Simulation summary

When an O atom (bonded to 2 Si at 1.61 Å with an angle of 164°; 5.8 Å into the amorphous SiO2 from the interface) in a stack of SiO$_2$/Si$_{0.75}$Ge$_{0.25}$(001) stack (unstrained substrate) is calculated with DFT-HSE06 (remark: one small model of the interface; the alloy is an ordered stand-in), the ground-state O partial charge from intrinsic atomic orbitals is -0.92 e.

We ran DFT-HSE06 on an O atom (bonded to 1 H at 1.01 Å, 1 Ga at 1.90 Å and 1 In at 2.17 Å; bonded to the added H; 6.8 Å into the amorphous InGaZnO4 from the interface) at an O vacancy with added H (charge +3; 6.3 Å into the amorphous InGaZnO4 from the interface) in a stack of all-amorphous SiO$_2$-on-InGaZnO$_4$ stack (remark: one small model of the interface; includes a wider rearrangement of the stack; atoms move off their sites; the passivant doesn't stay bonded at the defect) and found that its ground-state O partial charge from intrinsic atomic orbitals is -0.78 e.

When an O atom (bonded to 2 Al at 1.69 to 1.74 Å with an angle of 130°; 3.0 Å from the defect's centre; 1.2 Å into the amorphous Al2O3 from the interface at the N face (000-1) of Al0.25Ga0.75N) at an O vacancy (charge +2; 3.9 Å into the amorphous Al2O3 from the interface at the N face (000-1) of Al0.25Ga0.75N) in a stack of (0001) Al$_{0.25}$Ga$_{0.75}$N capped with Al$_2$O$_3$ is calculated with DFT-HSE06 (remark: one small model of the interface; the glass has partly ordered; includes a wider rearrangement of the stack; atoms move off their sites), the ground-state O partial charge from intrinsic atomic orbitals is -0.94 e.

We ran DFT-HSE06 on an O atom (bonded to 1 H at 0.98 Å, 1 Ga at 1.84 Å and 1 Zn at 1.99 Å; bonded to the added H; 1.7 Å into the amorphous InGa3Zn2O8 from the interface) at a Ga vacancy with added 2 H (charge -1; 2.4 Å into the amorphous InGa3Zn2O8 from the interface) in a stack of all-amorphous Al$_2$O$_3$-on-InGa$_3$Zn$_2$O$_8$ stack (remark: one small model of the interface; includes a wider rearrangement of the stack) and found that its ground-state O partial charge from intrinsic atomic orbitals is -0.90 e.

We ran DFT-HSE06 on an O atom (bonded to 2 Si at 1.64 to 1.65 Å with an angle of 128°; 3.3 Å from the defect's centre; 0.9 Å into the amorphous SiO2 from the interface) at a Si dangling bond (backed by three Si, a centre of the Pb family) (charge +1; 1.1 Å into the Si from the interface) in a stack of Si(110) with an overlayer of SiO$_2$ (remark: one small model of the interface) and found that its ground-state O partial charge from intrinsic atomic orbitals is -0.89 e.

When an O atom (bonded to 2 Al at 1.80 to 1.81 Å and 1 Ga at 2.05 Å; 1.5 Å from the defect's centre; 0.8 Å into the amorphous Al2O3 from the interface at the Ga face (0001) of GaN) at an O vacancy (charge +2; 0.8 Å into the amorphous Al2O3 from the interface at the Ga face (0001) of GaN) in a stack of (0001) GaN capped with Al$_2$O$_3$ is calculated with DFT-HSE06 (remark: one small model of the interface; the glass has partly ordered; includes a wider rearrangement of the stack), the ground-state O partial charge from intrinsic atomic orbitals is -0.85 e.

We ran DFT-HSE06 on an O atom (bonded to 2 Hf at 1.92 to 1.94 Å with an angle of 152°; 1.1 Å into the amorphous HfO2 from the interface) in a stack of all-amorphous HfO$_2$-on-SiO$_2$ stack (remark: one small model of the interface) and found that its ground-state O partial charge from intrinsic atomic orbitals is -0.72 e.

We ran DFT-HSE06 on an O atom (bonded to 2 Ga at 1.86 to 1.98 Å and 1 In at 2.22 Å; 2.5 Å from the defect's centre; 2.4 Å into the amorphous InGa3Zn2O8 from the interface) at an O vacancy (charge +2; 2.5 Å into the amorphous InGa3Zn2O8 from the interface) in a stack of all-amorphous HfO$_2$-on-InGa$_3$Zn$_2$O$_8$ stack (remark: one small model of the interface; includes a wider rearrangement of the stack) and found that its ground-state O partial charge from intrinsic atomic orbitals is -0.84 e.

When an O atom (bonded to 1 Al at 1.82 Å and 2 Hf at 2.07 to 2.17 Å; 1.6 Å from the defect's centre; 1.3 Å into the amorphous HfO2 from the interface) at an O vacancy (charge +1; spin moment 1 μB; 1.7 Å into the amorphous HfO2 from the interface) in a stack of all-amorphous HfO$_2$-on-Al$_2$O$_3$ stack is calculated with DFT-HSE06 (remark: one small model of the interface; includes a wider rearrangement of the stack; the carrier is trapped on other atoms nearby), the ground-state O partial charge from intrinsic atomic orbitals is -0.82 e.

We ran DFT-HSE06 on an O atom (bonded to 1 Si at 1.59 Å and 1 Ga at 1.78 Å with an angle of 131°; 1.5 Å into the amorphous SiO2 from the interface at the N face (000-1) of GaN) in a stack of SiO$_2$ on polar GaN surfaces (remark: one small model of the interface) and found that its ground-state O partial charge from intrinsic atomic orbitals is -0.87 e.

When an O atom (bonded to 1 Ga at 1.87 Å and 2 In at 2.07 to 2.15 Å; 1.3 Å into the amorphous InGaZnO4 from the interface) in a stack of all-amorphous Al$_2$O$_3$-on-InGaZnO$_4$ stack is calculated with DFT-HSE06 (remark: one small model of the interface), the ground-state O partial charge from intrinsic atomic orbitals is -0.83 e.

We ran DFT-HSE06 on an O atom (bonded to 1 Ga at 1.92 Å, 1 In at 2.17 Å and 2 Zn at 2.21 to 2.29 Å; 6.4 Å into the amorphous InGaZn4O7 from the interface) in a stack of all-amorphous Al$_2$O$_3$-on-InGaZn$_4$O$_7$ stack (remark: one small model of the interface) and found that its ground-state O partial charge from intrinsic atomic orbitals is -0.96 e.

When an O atom (bonded to 3 Hf at 2.04 to 2.10 Å; 5.9 Å into the amorphous HfO2 from the interface) in a stack of all-amorphous La$_2$O$_3$-on-HfO$_2$ stack is calculated with DFT-HSE06 (remark: one small model of the interface), the ground-state O partial charge from intrinsic atomic orbitals is -0.75 e.

We ran DFT-HSE06 on an O atom (bonded to 1 Zn at 1.93 Å, 1 In at 2.08 Å and 1 Hf at 2.13 Å; 1.5 Å into the amorphous InGaZnO4 from the interface) in a stack of all-amorphous HfO$_2$-on-InGaZnO$_4$ stack (remark: one small model of the interface) and found that its ground-state O partial charge from intrinsic atomic orbitals is -0.98 e.

When an O atom (bonded to 1 Ge at 1.73 Å and 2 Hf at 2.11 to 2.37 Å; 1.1 Å into the amorphous HfO2 from the interface) in a stack of Ge(001) with an overlayer of HfO$_2$ is calculated with DFT-HSE06 (remark: one small model of the interface), the ground-state O partial charge from intrinsic atomic orbitals is -0.78 e.

When an O atom (bonded to 4 Zr at 2.04 to 2.79 Å; 0.6 Å into the amorphous ZrO2 from the SiO2/ZrO2 interface nearest the channel's upper face) in a stack of ZrO$_2$/SiO$_2$ bilayer on (001) silicon is calculated with DFT-HSE06 (remark: one small model of the interface), the ground-state O partial charge from intrinsic atomic orbitals is -0.77 e.

When an O atom (bonded to 3 Zr at 2.08 to 2.31 Å; 5.2 Å from the defect's centre; 4.5 Å into the amorphous ZrO2 from the interface) at an O vacancy (charge +1; spin moment 1 μB; 1.7 Å into the amorphous ZrO2 from the interface) in a stack of all-amorphous ZrO$_2$-on-Al$_2$O$_3$ stack is calculated with DFT-HSE06 (remark: one small model of the interface; includes a wider rearrangement of the stack; the carrier is trapped on other atoms nearby), the ground-state O partial charge from intrinsic atomic orbitals is -0.83 e.

When an O atom (bonded to 3 Al at 1.72 to 1.81 Å; 5.5 Å into the amorphous Al2O3 from the interface) in a stack of Al$_2$O$_3$ (amorphous) on WSe$_2$ (monolayer) is calculated with HSE06 on HSE06+D3(BJ) geometries (remark: one small model of the interface), the ground-state O partial charge from intrinsic atomic orbitals is -0.91 e.

When an O atom (bonded to 4 Sn at 2.19 to 2.25 Å; 2.9 Å into the SnO from the interface) in a stack of a-Al$_2$O$_3$ on SnO(001) is calculated with HSE06 on HSE06+D3(BJ) geometries (remark: one small model of the interface), the ground-state O partial charge from intrinsic atomic orbitals is -0.84 e.

We ran DFT-HSE06 on an O atom (bonded to 2 Al at 1.69 to 1.74 Å with an angle of 143°; 1.6 Å into the amorphous Al2O3 from the interface) in a stack of Al2O3 on In-terminated InAs(001) (remark: one small model of the interface) and found that its ground-state O partial charge from intrinsic atomic orbitals is -0.94 e.

We ran DFT-HSE06 on an O atom (bonded to 4 Hf at 2.16 to 2.28 Å; 1.6 Å into the amorphous HfO2 from the interface at the N face (000-1) of GaN) in a stack of HfO2 on GaN(0001) (remark: one small model of the interface) and found that its ground-state O partial charge from intrinsic atomic orbitals is -0.82 e.

We ran DFT-HSE06 on an O atom (bonded to 3 Al at 1.78 to 1.84 Å; 4.6 Å from the defect's centre; 3.6 Å into the amorphous Al2O3 from the interface) at an O vacancy (charge +2; 5.4 Å into the amorphous Al2O3 from the interface) in a stack of a-Al$_2$O$_3$/β-Ga$_2$O$_3$($\bar{2}$01) (remark: one small model of the interface; the glass has partly ordered; includes a wider rearrangement of the stack; atoms move off their sites) and found that its ground-state O partial charge from intrinsic atomic orbitals is -0.90 e.

We ran DFT-HSE06 on an O atom (bonded to 1 Si at 1.59 Å and 1 Hf at 2.04 Å with an angle of 127°; 0.5 Å into the amorphous Hf0.5Zr0.5O2 from the interface) in a stack of all-amorphous Hf$_{0.5}$Zr$_{0.5}$O$_2$-on-SiO$_2$ stack (remark: one small model of the interface) and found that its ground-state O partial charge from intrinsic atomic orbitals is -0.90 e.

When an O atom (bonded to 1 Si at 1.63 Å and 2 Hf at 2.19 to 2.21 Å; 0.1 Å into the amorphous HfO2 from the SiO2/HfO2 interface nearest the channel's upper face) in a stack of HfO2/SiO2 on Si(001) (model 2) is calculated with DFT-HSE06 (remark: one small model of the interface), the ground-state O partial charge from intrinsic atomic orbitals is -0.86 e.

We ran DFT-HSE06 on an O atom (bonded to 2 Si at 1.61 to 1.63 Å with an angle of 121°; 5.8 Å into the amorphous SiO2 from the interface) in a stack of amorphous Y2O3 on amorphous SiO2 (remark: one small model of the interface) and found that its ground-state O partial charge from intrinsic atomic orbitals is -0.92 e.

When an O atom (bonded to 1 C at 1.47 Å and 1 Si at 1.64 Å with an angle of 115°; bonded to the added C; 0.8 Å into the amorphous SiO2 from the interface at the Si face (0001) of 4H-SiC) at interstitial C (charge 0; 1.0 Å into the amorphous SiO2 from the interface at the Si face (0001) of 4H-SiC) in a stack of SiO$_2$ on 4H-SiC(0001) and (000-1) is calculated with DFT-HSE06 (remark: one small model of the interface; a bond of the stack has broken), the ground-state O partial charge from intrinsic atomic orbitals is -0.66 e.

We ran DFT-HSE06 on an O atom (bonded to 3 Al at 1.78 to 1.82 Å; 0.4 Å into the amorphous Al2O3 from the interface) in a stack of all-amorphous Al$_2$O$_3$-on-Si$_3$N$_4$ stack (remark: one small model of the interface) and found that its ground-state O partial charge from intrinsic atomic orbitals is -0.89 e.

When an O atom (bonded to 1 Zn at 1.95 Å and 2 In at 2.02 to 2.08 Å; 1.0 Å into the amorphous In3GaZn2O8 from the interface) in a stack of all-amorphous Al$_2$O$_3$-on-In$_3$GaZn$_2$O$_8$ stack is calculated with DFT-HSE06 (remark: one small model of the interface), the ground-state O partial charge from intrinsic atomic orbitals is -0.98 e.

When an O atom (bonded to 4 In at 2.12 to 2.22 Å; 7.4 Å into the bixbyite In2O3 from the interface) in a stack of In$_2$O$_3$(001) (bixbyite, Ia-3) with an amorphous Al$_2$O$_3$ overlayer is calculated with DFT-HSE06 (remark: one small model of the interface), the ground-state O partial charge from intrinsic atomic orbitals is -0.81 e.

We ran DFT-HSE06 on an O atom (bonded to 1 H at 0.97 Å, 1 Zn at 1.98 Å and 1 Hf at 2.24 Å; bonded to the added H; 1.2 Å into the amorphous InGaZn4O7 from the interface) at an O vacancy with added NH (charge +4; 0.4 Å into the amorphous InGaZn4O7 from the interface) in a stack of all-amorphous HfO$_2$-on-InGaZn$_4$O$_7$ stack (remark: one small model of the interface; includes a wider rearrangement of the stack; atoms move off their sites; the passivant doesn't stay bonded at the defect) and found that its ground-state O partial charge from intrinsic atomic orbitals is -0.95 e.

We ran DFT-HSE06 on an O atom (bonded to 2 Si at 1.55 to 1.68 Å with an angle of 146°; 2.4 Å from the defect's centre; 6.4 Å into the amorphous SiO2 from the interface) at an O vacancy (charge +2; 5.9 Å into the amorphous SiO2 from the interface) in a stack of all-amorphous Al$_2$O$_3$-on-SiO$_2$ stack (remark: one small model of the interface) and found that its ground-state O partial charge from intrinsic atomic orbitals is -0.86 e.

When an O atom (bonded to 2 Si at 1.62 to 1.65 Å with an angle of 134°; 3.0 Å from the defect's centre; 1.4 Å into the amorphous SiO2 from the interface) at a Si dangling bond (backed by two Si and one Ge, a centre of the Pb family) with B in place of the Si (charge 0; 1.2 Å into the Si0.5Ge0.5 from the interface) in a stack of SiO$_2$/Si$_{0.5}$Ge$_{0.5}$(001) system with the in-plane lattice parameter fixed to that of Si is calculated with DFT-HSE06 (remark: one small model of the interface; the alloy is an ordered stand-in), the ground-state O partial charge from intrinsic atomic orbitals is -0.91 e.